| Crystal | Case | Method | Indium-115 quadrupole coupling constant eQV_zz/h [MHz] | N↑ − N↓ in the atom's Voronoi cell [electrons] |
|---|---|---|---|---|
| c-diindium trioxide | vanadium replacing In, charge 0, spin 1, on the In site with 6 O at a mean 2.19 Å, about C2 symmetry, nucleus: In with 6 O at 2.12 to 2.25 Å, 3.82 Å from the atom with the most spin, mean of 2 alike | DD-PBE0 on HSE06 geometries | -109 | 0.000 |